Crystal; Symmetry; System; Method; Remark; Result
Ag2ZnCl4; I-42m; -; r2SCAN; -; "mean electronic dielectric constant ε_∞ 3.048; direction-averaged n(0) 1.746; birefringence n_∥ − n_⊥ relative to the optic axis -0.029"
GaAl6P3As4; C2/m; -; LDA; -; mean density of states in a window of roughly ±0.4 eV centred on E_F 0.367 states/eV per atom
YSH; P-6m2; biaxial ε_∥ = -0.8%, (11-20) plane; PET-OMat-S (machine-learned potential); -; volume 15.0 Å^3/atom
Hf2SnZrSe8; P3m1; -; rVV10; -; heat of formation -1.04 eV/atom
Mg2ScPb; P4/mmm; in the unit cell of Mg2ScSn; PET-OMAD-S (machine-learned potential); without LO-TO splitting; ω_max(Γ) 260 cm⁻¹
Hf2ZrCN2; P3m1; -; optB86b-vdW; -; heat of formation -1.71 eV/atom
Ga2AlP2As; Cm; -; PBEsol; without LO-TO splitting; ω_max(Γ) 429 cm⁻¹
BaZnBO3F; P-6; biaxial ε_∥ = +2%, (11-20) plane; r2SCAN; without LO-TO splitting; ω_max(Γ) 1244 cm⁻¹
SbGa3Se4TeS; Cm; -; HSE06; -; "mean bond length at the Te site for 3-fold coordination 2.633 Å; mean bond length at the S site for 3-fold coordination 2.540 Å"
Al2Se5; I4/m; -1% biaxial strain in the (001) plane; r2SCAN; without LO-TO splitting; ω_max(Γ) 415 cm⁻¹
Pd5Ag2Cu; I4/mmm; -; r2SCAN+SOC; doubtful; mean density of states in a window of roughly ±0.2 eV centred on E_F 0.661 states/eV per atom
hcp Au; -; uniaxial strain ∥ [11-20]: -0.5%; SevenNet-0 (machine-learned potential); without LO-TO splitting; ω_max(Γ) 109 cm⁻¹
HfPtSSe3; P3m1; +3% biaxial strain in the (0001) plane; HSE06+D3; -; "a 3.790 Å; lattice parameter c 11.40 Å; mass density 7.522 g/cm3; mean distance to the closest neighbouring atom 2.558 Å; minimum distance from S to its nearest neighbors 2.559 Å; distance from S to its farthest first-shell neighbor 2.559 Å"
InGe; P4/mmm; -; r2SCAN; -; minimum optical phonon frequency ω_min at the Γ point (imaginary modes negative) 53.15 cm⁻¹
RbBa2TaO5; Immm; biaxial ε_∥ = +1.6%, (010) plane; r2SCAN; -; "a 4.125 Å; b-axis length 6.452 Å; lattice parameter c 12.27 Å; mass density 6.316 g/cm3; mean distance to the closest neighbouring atom 2.290 Å; minimum distance from Ba to its nearest neighbors 2.684 Å"
half-Heusler MnCoTe; -; uniaxial strain ∥ [111]: +1.5%; r2SCAN; without LO-TO splitting; ω_max(Γ) 240 cm⁻¹
MgPb2Se3; P-3m1; (0001) in-plane biaxial strain of +2.4%, no out-of-plane cell relaxation; B3LYP; -; calculated direct gap E_g,dir 1.542 eV
HfSiO4; I41/amd; +2% biaxial strain in the (100) plane, other dimensions held; RS-DDH; -; calculated direct gap E_g,dir 8.242 eV
ZrTiCu; P4/nmm; -; r2SCAN-L; -; volume 17.3 Å^3/atom
SrCoF6; R-3m; -; PBEsol; "doubtful; without LO-TO splitting"; ω_max(Γ) 614 cm⁻¹
SnSi4Ge; Cm; -; r2SCAN; -; "a 6.920 Å; b-axis length 3.997 Å; lattice parameter c 9.866 Å; mass density 3.696 g/cm3; mean distance to the closest neighbouring atom 2.409 Å; average Ge nearest-neighbor distance 2.384 Å"
Y3Cu2Al; P4/mmm; -; SevenNet-l3i5 (machine-learned potential); -; "elastic stiffness c44 23.17 GPa; polycrystalline Poisson's ratio ν (Hill average) 0.353; polycrystalline P-wave velocity 4.341 km/s; transverse elastic wave velocity in the polycrystal 2.071 km/s; Debye temperature from elastic constants 247.9 K"
InAl3P2Sb2; R3m; +1.5% biaxial strain in the (0001) plane, other dimensions held; PBEsol; -; minimum optical phonon frequency ω_min at the Γ point (imaginary modes negative) 41.82 cm⁻¹
InGaAlBP4; I-4; -; PBEsol; doubtful; static relative permittivity 12.8